Within r2SCAN+rVV10, Mn$_{7}$As$_{3}$ in Cmcm, orthorhombic is found to have a maximum local magnetic moment of 3.93 μB, a magnetization of 0.00 T and a magnitude of the spin polarization at the Fermi level of 0.00 %. CoMn2O5 in P21 was studied in r2SCAN+U, where its maximum local magnetic moment equals 3.37 μB, its magnetization equals 0.86 T and its magnetic energy difference ΔE = E$_{other}$ − E$_{FM}$ (lowest-energy other order) equals -24 meV per magnetic atom.